Computed values

At the optB88-vdW level, S substituting for O (next to 1 Ge, 1 Hf and 1 Si) in HfGeSi2O8 (Cmm2) (1 in 16) shows a calculated widest DOS gap near the Fermi level EF of 2.896 eV and a calculated gap between the highest occupied and lowest unoccupied levels of 2.896 eV.

At the r2SCAN level, W on the Zr site in tetragonal ordered Hf1.5Zr0.5Rh (#99) (1-in-4 replacement) shows a cell length a of 3.247 Å, a cell length c of 10.50 Å, an average distance from the impurity site to the 14 nearest atoms of 3.064 Å and a per-atom volume change ΔV/V0 of -1.575 %.